Crystal	Space group	System	Functional	Result
ZrSn2S3Se3	P3m1	+0.75% uniaxial strain along [11-20]	DFT (LDA)	computed smallest valence-to-conduction band gap at the same k-point 0.984 eV
Ir1 Pt4	#87	-	vdW-DF-cx	D(E) averaged from about 0.2 eV below to about 0.2 eV above EF 1.563 states/eV per atom
F1 Rb1 Se2 Sn1	#11	-	SCAN+rVV10	computed smallest valence-to-conduction band gap at the same k-point 1.401 eV
Rh2 Ti1 Zn1	#123	-	DFT-PBEsol	min. optical phonon freq. at Γ (imag. as negative) 142.1 1/cm; phonon-limited basal-plane resistivity at 300 K 13.81 μΩ-cm; phonon contribution to the c-axis resistivity at 300 K 94.62 μΩ-cm; electron-phonon coupling parameter 0.093; 300 K electron mean free path 23.85 nm